MgAl3B8 (P6/mmm), Pb substituting for Mg, 1 in 4 by DFT (PBE) (remark: doubtful: the k-mesh, or the interpolation on it, may be too coarse) => average DOS within approximately ±0.4 eV of the Fermi level 0.129 states/eV per atom